Simulation summary

At the PBE+D3(BJ) level, a neutral Sb vacancy (next to 3 Se and 3 Te) in BiSbSeTe2 in Cm (30-atom cell) shows an avg. 1NN radial relaxation around the defect (+ outward, − inward) of 0.049 angstrom and a largest displacement magnitude among host-lattice atoms of 0.178 angstrom. According to PBE+D3(BJ), the neutral Te vacancy (V$_{Te}$) (site 5 of 5) in Bi$_3$SbSTe$_5$ in P1, triclinic (supercell of 30 atoms) has an avg. 1NN radial relaxation around the defect (+ outward, − inward) of -0.149 angstrom and a largest displacement magnitude among host-lattice atoms of 0.359 angstrom.